* SnIrSe [Pbca]: DFT (r2SCAN) magnetic moment 0.0 μB per atom
* RbLiTe [P4/nmm]: DFT (r2SCAN) magnetic moment 0.0 μB per atom